Computed values

crystal	space group	system	method	remark	result
hydroxylated (-111) face of monoclinic-phase HfO$_2$ with singly coordinated OH at 2.3 nm⁻² and bridging OH at 2.3 nm⁻²	-	band of the O-H stretch of hydrogen-bonded OH bonded to two Hf (the highest in wavenumber of 3 such; one mode per cell) at the reacting site after the step (O)2HfCl2* + H2O → (O)2HfCl(OH)* + HCl (earlier: HfCl4 binds at O-H and loses Cl as HCl, then the grafted group loses Cl as HCl to another O-H), in-plane cell area of 1.3 nm²	r²SCAN+rVV10	such values missed their lab check in r2SCAN+rVV10; the product may have lower forms; rough for a hydrogen-bonded group	anharmonic wavenumber ν̃_anh (Morse approximation) 3435 cm⁻¹
MgCp2 adsorbed on bare Ge(100), with buckled dimers (p(2×2))	-	non-dissociative adsorption, θ = 0.78 nm⁻²	r²SCAN+rVV10	partly dissociated, with a bond stretched by over 18%	adsorbate charge state from Bader charge analysis (net charge, electron gain negative) 0.29 e; vacuum level shift upon adsorption -0.50 eV
4H-carborundum	-	defect pair of an arsenic substitutional on silicon and the carbon self-interstitial (As$_\text{Si}$–C$_\text{i}$), 4H polytype, charge 0, spin 1/2, on the hexagonal site of Si, about Cs symmetry, nucleus: C with 4 Si at 1.85 to 1.89 Å, 3.72 Å from the atom with the most spin, mean of 2 alike	HSE	-	¹³C isotropic hyperfine parameter a$_{iso}$ 25.0 MHz; dipolar part of the ¹³C hyperfine interaction, (A∥ − A$_{iso}$)/2 2.28 MHz; integrated spin magnetization in the atom's Voronoi volume 0.024 electrons; atomic s spin population ρ$_s$ (PAW sphere) 0.004 electrons; site-projected net spin of p character (PAW sphere) 0.011 electrons
H2O adsorbed on fluorinated anatase TiO2(001), with 4.7 terminal F per nm²	-	non-dissociative adsorption, θ = 0.78 nm⁻²	ωB97M-V//r²SCAN+rVV10	not checked against measurements; the real surface's reconstruction is left out	adsorption energy (negative if bound) -0.96 eV
Hf$_{0.5}$Zr$_{0.5}$O$_2$, polar orthorhombic Pca21 structure, O sublattice 1.56% vacant with no charge compensation	-	(111) film, +2% biaxial strain, one Hf$_{16}$Zr$_{16}$O$_{63}$ SQS	LDA	not checked against measurements	calculated energy gap (counting any defect levels) 1.4 eV
Ru_5 cluster on the clean α-Al$_2$O$_3$(0001) surface	-	without surface reaction	rev-vdW-DF2	the same calculation in r2SCAN+rVV10 missed its lab check; the flat form isn't level	energy of the heaped or upright form less the flat-lying form -0.32 eV
gaseous SeO2Cl	-	name: chlorodioxoselenium	ωB97X-D3(BJ)	-	distance from the selenium centre to a ligand oxygen atom 1.607 Å; Se–Cl interatomic distance 2.176 Å; narrowest Cl–Se–O angle 106 degrees; largest Cl–Se–O bond angle 107 degrees; O-Se-O bond angle 118 degrees
reaction AlH(OH)(g) + e⁻ → AlH⁻(g) + OH(g)	-	-	B2GP-PLYP-D3(BJ)//ωB97X-D3(BJ)	not checked against measurements	E$_{th}$ (thermochemical, 0 K) 3.95 eV
Ru2Al3	I4/mmm	randomly placed interstitial O atoms, 3.0 per 100 lattice sites, atoms at rest, averaged over directions	LDA + Kubo-Greenwood on PBEsol geometries	not checked against measurements; the extrapolation to zero broadening is over 20% unsure	residual electrical resistivity 51.8 μΩ·cm; residual electrical resistivity normalized by defect concentration 17 μΩ cm per % of sites
F-terminated Si(100)-(2×1) (one F per dimer atom)	-	etch step F2(g) → F (on a further Si and a further Si) + F (on the site's own Si), with the surface's Si-Si parted (the first reaction of F2 near the Si-Si dimer bond of (*Si)2(*SiF)SiF; biaxially strained by +2%), simulation cell of 1.23 nm²	r²SCAN+rVV10	-	ZPE correction to the reactant adsorption energy 0.02 eV; ZPE correction to the reaction energy (separated reactants → product) 0.05 eV
gaseous BeO	-	name: beryllium monoxide	ωB97M-V//ωB97X-D3(BJ)	-	energy change of the cation on relaxation from the neutral geometry -0.20 eV; ΔE for anion relaxation from the neutral equilibrium structure -0.03 eV
H–Si bond scission in adsorbed SiH to give adatoms on oxygen-precovered Mo(110) (10.7 O atoms/nm²)	-	in-plane cell area 1.12 nm²	RPBE//rev-vdW-DF2	not checked against measurements; the layer rearranges into a lower form than its reference; the layer has a lower arrangement that the search missed	surface reaction energy ΔE, each adsorbate in its own cell 0.24 eV